First-principles data

Cs2NaSbF6 in R-3m was studied in DFT (r2SCAN), where its mean Bader charge on cesium atoms equals 0.92 e, its mean Bader charge on sodium atoms equals 0.90 e, its mean Bader charge on antimony atoms equals 2.22 e and its mean Bader charge on fluorine atoms equals -0.83 e. Within DFT (r2SCAN), Zn2PdF8 in C2/m is found to have a mean Bader charge on zinc atoms of 1.56 e, a mean Bader charge on palladium atoms of 1.92 e and a mean Bader charge on fluorine atoms of -0.63 e. Within r2SCAN+rVV10, NaTlCeS3 in P21/m is found to have a mean Bader charge on sodium atoms of 0.87 e, a mean Bader charge on thallium atoms of 0.57 e, a mean Bader charge on cerium atoms of 1.95 e and a mean Bader charge on sulfur atoms of -1.13 e. Within r2SCAN+U, Rb2Np3IrO12 in P1 is found to have a mean Bader charge on rubidium atoms of 0.92 e, a mean Bader charge on neptunium atoms of 2.85 e, a mean Bader charge on iridium atoms of 2.01 e and a mean Bader charge on oxygen atoms of -1.03 e. Within DFT (r2SCAN), CaZn2P2 in P-3m1 is found to have a mean Bader charge on calcium atoms of 1.45 e, a mean Bader charge on zinc atoms of 0.64 e and a mean Bader charge on phosphorus atoms of -1.36 e. Co2Ni7 in P-31m was studied in DFT (r2SCAN), where its mean Bader charge on cobalt atoms equals 0.16 e and its mean Bader charge on nickel atoms equals -0.05 e. Within DFT (r2SCAN), Y2ZnGa2 in C2/m is found to have a mean Bader charge on yttrium atoms of 1.55 e, a mean Bader charge on zinc atoms of -0.60 e and a mean Bader charge on gallium atoms of -1.25 e. La2Ni3ZnAs4 in P-4m2 was studied in DFT (r2SCAN), where its mean Bader charge on lanthanum atoms equals 1.56 e, its mean Bader charge on nickel atoms equals -0.15 e, its mean Bader charge on zinc atoms equals 0.37 e and its mean Bader charge on arsenic atoms equals -0.76 e. Within r2SCAN+rVV10, Cd5ZnBr12 in C2/m is found to have a mean Bader charge on cadmium atoms of 1.08 e, a mean Bader charge on zinc atoms of 1.09 e and a mean Bader charge on bromine atoms of -0.54 e. Ni2P5O15 in P2/c was studied in r2SCAN+U, where its mean Bader charge on nickel atoms equals 1.58 e, its mean Bader charge on phosphorus atoms equals 3.89 e and its mean Bader charge on oxygen atoms equals -1.51 e. Within DFT (r2SCAN), La2Zn3Si in Fmmm is found to have a mean Bader charge on lanthanum atoms of 1.42 e, a mean Bader charge on zinc atoms of -0.55 e and a mean Bader charge on silicon atoms of -1.20 e. C12H10CoN8 in P-1 was studied in r2SCAN+rVV10, where its mean Bader charge on cobalt atoms equals 1.34 e, its mean Bader charge on carbon atoms equals 0.16 e, its mean Bader charge on nitrogen atoms equals -0.51 e and its mean Bader charge on hydrogen atoms equals 0.08 e. Y2Nb4Ga3C3 in C2/c was studied in DFT (r2SCAN), where its mean Bader charge on yttrium atoms equals 1.65 e, its mean Bader charge on niobium atoms equals 1.27 e, its mean Bader charge on gallium atoms equals -0.90 e and its mean Bader charge on carbon atoms equals -1.90 e. Y6NiSe3S2 in C2/m was studied in DFT (r2SCAN), where its mean Bader charge on yttrium atoms equals 1.71 e, its mean Bader charge on nickel atoms equals -2.48 e, its mean Bader charge on selenium atoms equals -1.52 e and its mean Bader charge on sulfur atoms equals -1.62 e. Cs2Pa2PuTe6 in C2/m was studied in r2SCAN+rVV10, where its mean Bader charge on cesium atoms equals 0.78 e, its mean Bader charge on protactinium atoms equals 1.89 e, its mean Bader charge on plutonium atoms equals 1.50 e and its mean Bader charge on tellurium atoms equals -1.14 e. Within DFT (r2SCAN), Mg2Sn9O13 in C2/m is found to have a mean Bader charge on magnesium atoms of 1.76 e, a mean Bader charge on tin atoms of 1.59 e and a mean Bader charge on oxygen atoms of -1.37 e.